{"compound": "Au monomer at a close-packed step on Rh(100)", "method": "DFT-PBEsol", "nearest-neighbor Rh distance at the step foot [Å]": 2.68, "QTAIM charge at the foot of the step [e]": -0.21, "Hirshfeld local magnetic moment magnitude at the bottom of the step [Bohr magnetons]": 0.00}
{"compound": "Co monomer on a monolayer of Rh strained pseudomorphically to Ir(111)", "method": "r2SCAN+rVV10", "remark": "the added element's arrangement is assumed", "shortest interatomic distance to Rh at the equilibrium adsorption site (lowest in energy) [Å]": 2.42, "perpendicular height over the clean surface's highest atom, in the most favorable site [Å]": 1.82, "Bader partial charge at the energetically preferred site [e]": 0.37, "magnitude of the adatom's Hirshfeld magnetic moment (spin only) at the lowest-energy site [Bohr magnetons]": 2.34, "energy of the hcp hollow relative to the fcc hollow [eV]": -0.036}